Calculated properties

Bi2AsS2 [C2/m]; r2SCAN+rVV10; hole density-of-states effective mass 0.32 m_e; N$_{v}$ at 300 K 4.6e+18 per cm³; valence-band separation E$_{v1}$ − E$_{v2}$ 0.35 eV
Pb$_{2}$HF$_{10}$P [P$\bar{1}$]; r2SCAN+rVV10; hole density-of-states effective mass 4.1 m_e; N$_{v}$ at 300 K 2.1e+20 per cm³; valence-band separation E$_{v1}$ − E$_{v2}$ 0.53 eV
Hg2PBr [Pmma]; r2SCAN+rVV10; hole density-of-states effective mass 1.4 m_e; N$_{v}$ at 300 K 4.2e+19 per cm³; valence-band separation E$_{v1}$ − E$_{v2}$ 0.08 eV
OsOF$_{3}$ [Cmcm]; r2SCAN+rVV10; hole density-of-states effective mass 4.5 m_e; N$_{v}$ at 300 K 2.4e+20 per cm³; E(VB) − E(VB−1) in the spin channel of the valence-band maximum 0.00 eV
YPSe2S2 [P-1]; r2SCAN+rVV10; hole density-of-states effective mass 3.0 m_e; N$_{v}$ at 300 K 1.3e+20 per cm³; valence-band separation E$_{v1}$ − E$_{v2}$ 0.09 eV
InBi$_{2}$S$_{4}$Cl [C2/m]; r2SCAN+rVV10; hole density-of-states effective mass 3.4 m_e; N$_{v}$ at 300 K 1.6e+20 per cm³; valence-band separation E$_{v1}$ − E$_{v2}$ 0.02 eV
MgAg$_{2}$P$_{2}$S$_{6}$ [C2/c]; DFT (r2SCAN); hole density-of-states effective mass 2.8 m_e; N$_{v}$ at 300 K 1.2e+20 per cm³; valence-band separation E$_{v1}$ − E$_{v2}$ 0.00 eV
PbO (lead(II) oxide) [Pnma]; r2SCAN+rVV10; hole density-of-states effective mass 1.9 m_e; N$_{v}$ at 300 K 6.4e+19 per cm³; valence-band separation E$_{v1}$ − E$_{v2}$ 0.32 eV
C2H2CdIN3S [Pbcn]; r2SCAN+rVV10; hole density-of-states effective mass 12 m_e; N$_{v}$ at 300 K 1.1e+21 per cm³; valence-band separation E$_{v1}$ − E$_{v2}$ 0.00 eV
KH$_{2}$SCl [Pmma]; r2SCAN+rVV10; hole density-of-states effective mass 5.1 m_e; N$_{v}$ at 300 K 2.9e+20 per cm³; valence-band separation E$_{v1}$ − E$_{v2}$ 0.33 eV
SnAlBrCl$_{4}$ [C2/m]; r2SCAN+rVV10; hole density-of-states effective mass 2.2 m_e; N$_{v}$ at 300 K 8.3e+19 per cm³; valence-band separation E$_{v1}$ − E$_{v2}$ 0.22 eV
InHg$_{2}$TlBr$_{4}$ [P1]; r2SCAN+rVV10; hole density-of-states effective mass 1.3 m_e; N$_{v}$ at 300 K 3.5e+19 per cm³; valence-band separation E$_{v1}$ − E$_{v2}$ 1.09 eV
NpO$_{2}$I [P2$_{1}$/m]; r2SCAN+rVV10; hole density-of-states effective mass 3.8 m_e; N$_{v}$ at 300 K 1.9e+20 per cm³; E(VB) − E(VB−1) in the spin channel of the valence-band maximum 0.00 eV
CuPd3O8 [C2/m]; r2SCAN+rVV10; hole density-of-states effective mass 2.4 m_e; N$_{v}$ at 300 K 9.2e+19 per cm³; E(VB) − E(VB−1) in the spin channel of the valence-band maximum 0.20 eV
AlCoCl$_{6}$ [C2]; r2SCAN+U+rVV10; hole density-of-states effective mass 3.8 m_e; N$_{v}$ at 300 K 1.8e+20 per cm³; valence-band separation E$_{v1}$ − E$_{v2}$ 0.13 eV
Pt2TiS6 [C2/m]; r2SCAN+rVV10; hole density-of-states effective mass 2.4 m_e; N$_{v}$ at 300 K 9.2e+19 per cm³; valence-band separation E$_{v1}$ − E$_{v2}$ 0.09 eV